Computed values

We ran r2SCAN on r2SCAN+rVV10 geometries on a surface Ge atom (bonded to 3 Ge, and to O of the adsorbate; 0.5 Å below the adsorbate-free surface's top heavy atom) beside the adsorbed product of the step MoO2Cl2 → MoO2Cl* + Cl* on unpassivated germanium (100) in the p(2×2) tilted-dimer structure (adsorption density 0.78 nm⁻²) (remark: the product may have lower forms) and found that its ground-state partial charge on Ge from Bader analysis is 0.48 e and its Q_Bader of Ge (final state, incl. core-hole charge) is 0.30 e.